crystal & space group & system & functional & result \\
\hline
CsYMoWO$_{8}$ & No. 156 & - & CHGNet 0.3.0 (machine-learned potential) & bulk modulus B 14 GPa \\
NbMoN$_{2}$ & No. 194 & - & PET-OMAD-S (machine-learned potential) & lowest Γ-point phonon frequency excluding acoustic modes (imaginary reported as negative) 131.9 cm-1 \\
lanthanum oxychloride & No. 129 & - & WC & theoretical energy band gap 4.02 eV \\
mullite-type Bi$_{2}$Al$_{4}$O$_{9}$ & - & +2% strain applied along the [010] axis & PBE & total energy per atom referenced to zero strain 2.205 meV atom⁻¹; σ$_{uniaxial}$ (tensile > 0) 2.861 GPa \\